DFT results

Calculations on CHCHCCHCHCHO* → CHCHCCHCHCO* + H* on Rh(100) with harmonic transition-state theory on RPBE//rev-vdW-DF2 yield a log10 of the forward rate constant in s⁻¹ at 200 °C of 12.2, a log10 of the forward rate constant in s⁻¹ at 300 °C of 12.3, a log10 of the forward rate constant in s⁻¹ at 400 °C of 12.5 and a common logarithm of the rate constant of the back reaction in s⁻¹ per site, at 300 °C and unit coverages of 7.1. Calculations on the reaction Ir(CH2CHCH2)(CO)3* → Ir(CO)3* + CH2CHCH2* on Ir(100) with harmonic transition-state theory on RPBE//rev-vdW-DF2 (remark: it probably has a faster way to split) yield a log10 of the forward rate constant in s⁻¹ at 200 °C of 8.8, a log10 of the forward rate constant in s⁻¹ at 300 °C of 9.6, a log10 of the forward rate constant in s⁻¹ at 400 °C of 10.2, a common logarithm of the rate constant of the back reaction in s⁻¹ per site, at 300 °C and unit coverages of 3.6 and a log10 of the fraction of gas-phase collisions with the surface that lead to reaction at 300 °C of 0.0. With harmonic transition-state theory on r²SCAN+rVV10//rev-vdW-DF2, we obtain for the reaction SiH2Cl2* → SiH2Cl* + Cl* on Si-terminated Mo3Si(110) precovered with 8.9 Cl per nm² (1.35 nm² cell) (remark: the same calculation in rev-vdW-DF2 missed its lab check on clean surfaces' barriers; it may split as it lands; the layer rearranges into a higher form than its reference, and a lower one may exist; DFT didn't follow the whole path) a log10 of the forward rate constant in s⁻¹ at 200 °C of -23.0, a log10 of the forward rate constant in s⁻¹ at 300 °C of -17.1 and a log10 of the forward rate constant in s⁻¹ at 400 °C of -12.9. With harmonic transition-state theory on optB88-vdW//rev-vdW-DF2, we obtain for the reaction Al(CH3CH(CH2)CH3)3* → Al(CH3CH(CH2)CH3)2* + CH3CH(CH2)CH3* on Al/Ni-terminated NiAl(110) precovered with 2.4 Me-amd per nm² (1.64 nm² cell, Me-amd: N,N'-dimethylacetamidinate) (remark: the same calculation in rev-vdW-DF2 missed its lab check on clean surfaces' barriers; it may split as it lands; the layer rearranges into a higher form than its reference, and a lower one may exist; may be too fast, as any rise to the separated fragments isn't counted) a log10 of the forward rate constant in s⁻¹ at 200 °C of -0.4, a log10 of the forward rate constant in s⁻¹ at 300 °C of 1.3 and a log10 of the forward rate constant in s⁻¹ at 400 °C of 2.5. Calculations on Ru(CH3CH(CH2)CH3)Cl3* → Ru(CH3C(CH2)CH3)Cl3* + H* on the Al/Ru-terminated RuAl(110) surface with harmonic transition-state theory on RPBE//rev-vdW-DF2 (remark: close to its periodic image, so may depend on the cell's size) yield a log10 of the forward rate constant in s⁻¹ at 200 °C of 4.6, a log10 of the forward rate constant in s⁻¹ at 300 °C of 6.1, a log10 of the forward rate constant in s⁻¹ at 400 °C of 7.1 and a common logarithm of the rate constant of the back reaction in s⁻¹ per site, at 300 °C and unit coverages of 6.5. With harmonic transition-state theory on r²SCAN+rVV10//rev-vdW-DF2, we obtain for the reaction SiFCH3* → SiCH3* + F* on Si-terminated C49-TiSi2(021) (axes a < c < b) (remark: the same calculation in rev-vdW-DF2 missed its lab check on barriers) a log10 of the forward rate constant in s⁻¹ at 200 °C of 4.9, a log10 of the forward rate constant in s⁻¹ at 300 °C of 6.3, a log10 of the forward rate constant in s⁻¹ at 400 °C of 7.2 and a common logarithm of the rate constant of the back reaction in s⁻¹ per site, at 300 °C and unit coverages of 4.3. With harmonic transition-state theory on optB88-vdW//rev-vdW-DF2, we obtain for the reaction Co(iPr-dad)2* → Co(iPr-dad)* + iPr-dad* on Co/Si-terminated CoSi2(110) (iPr-dad: 1,4-diisopropyl-1,4-diazabutadiene) (remark: the same calculation in rev-vdW-DF2 missed its lab check on barriers) a log10 of the forward rate constant in s⁻¹ at 200 °C of 4.1, a log10 of the forward rate constant in s⁻¹ at 300 °C of 5.3, a log10 of the forward rate constant in s⁻¹ at 400 °C of 6.2, a common logarithm of the rate constant of the back reaction in s⁻¹ per site, at 300 °C and unit coverages of -24.9 and a log10 of the fraction of gas-phase collisions with the surface that lead to reaction at 300 °C of -0.1. With harmonic transition-state theory on rev-vdW-DF2, we obtain for the reaction Hf(NH3)Cp2* → HfCp2* + NH3* on Hf/N-terminated HfN(100) (remark: this method missed its lab check on barriers; the saddle has no imaginary mode on a rigid slab) a log10 of the forward rate constant in s⁻¹ at 200 °C of 10.6, a log10 of the forward rate constant in s⁻¹ at 300 °C of 11.0, a log10 of the forward rate constant in s⁻¹ at 400 °C of 11.3 and a common logarithm of the rate constant of the back reaction in s⁻¹ per site, at 300 °C and unit coverages of 6.6.